Calculated properties

Q: What does PBEsol give for AlYO3 (space group P3m1, No. 156) (-1% biaxial strain in the (0001) plane)?
A: The out-of-plane strain normal to (0001) is 1.659 %.

Task: estimate the MACE-MPA-0 (machine-learned potential) result for Sr2ZrRuO6 (space group C2/m, No. 12) (+0.75% uniaxial strain along [100]).
Answer: strain energy per atom 0.379 meV/atom and uniaxial tensile stress (negative in compression) 1.208 GPa